According to r2SCAN with half a core hole, an O atom (of a hydroxyl; neighbours In at 2.12 Å (which has 6 O), In at 2.14 Å (6 O); H at 0.980 Å; 0.98 Å from the defect) at interstitial H (charge +1; as a hydroxyl; nearest metals Ga at 2.5 Å, Ga at 2.5 Å, In at 2.7 Å, In at 2.7 Å and In at 3.0 Å) in amorphous phase of InGaZnO4 (3 K/ps quench) (remark: such values missed their lab check; a learned potential made the glass) has an O K-edge NEXAFS onset shift referenced to the same atom without the defect of 2.44 eV and a defect-induced shift of the same atom's O K-edge absorption centroid of 1.90 eV.